Computed values

compound; symmetry; theory; remark; total magnetic moment per atom [μ_B/atom]
orthorhombic MgSn2Bi2; Cmc21, No. 36; r2SCAN+rVV10; -; 0.0
Ag5Au3; Cmmm; DFT (r2SCAN); -; 0.0
orthorhombic NiPtSi2; Pmc21, No. 26; DFT (r2SCAN); -; 0.0
orthorhombic Pt2GaSb; Pmn21, No. 31; r2SCAN+rVV10; -; 0.0
La2MnZrO6; P21/c; r2SCAN+U; -; 0.0
orthorhombic CsAgNpS3; Cmcm, No. 63; r2SCAN+rVV10; the magnetic order is undecided; 0.5
Bi2Te3; C2/m; optB86b-vdW; -; 0.0
tetragonal AgCd2AlTe4; I-42m, No. 121; r2SCAN+rVV10; -; 0.0
cubic BaPdO3; Pm-3m, No. 221; DFT (r2SCAN); the magnetic order is undecided; 0.1
rhombohedral SrCu4As2; R-3m, No. 166; r2SCAN+rVV10; -; 0.0
Ruddlesden-Popper Sr2TiO4; I4/mmm; vdW-DF3-opt2; -; 0.0
hexagonal NiSn; P6/mmm, No. 191; DFT (r2SCAN); -; 0.0
tetragonal Ca4YSe5; I4/mmm, No. 139; DFT (r2SCAN); -; 0.0
orthorhombic BiZn2VO6; Pnma, No. 62; r2SCAN+rVV10; -; 0.0
orthorhombic Ca2ZnO3; Cmcm, No. 63; DFT (r2SCAN); -; 0.0
AgAl3As2Te2; C2; r2SCAN+rVV10; -; 0.0
ThCo3; R-3m; DFT (r2SCAN); the magnetic order is undecided; 0.0
tetragonal Mg4NiIn; P4/mmm, No. 123; DFT (r2SCAN); -; 0.0
hexagonal Ca(OH)I; P63mc, No. 186; HSE06+D3; -; 0.0
cubic Fe2Pd; Fd-3m, No. 227; DFT (r2SCAN); -; 2.0
Y2CdS4 thiospinel; -; hybrid DFT (HSE06); -; 0.0
MgBi2; Fd-3m; r2SCAN+rVV10; -; 0.0
tetragonal PdAu4In2; I4/mmm, No. 139; DFT (r2SCAN); -; 0.0
monoclinic Li2Ni3F8; C2/m, No. 12; DFT (r2SCAN); the magnetic order is undecided; 0.5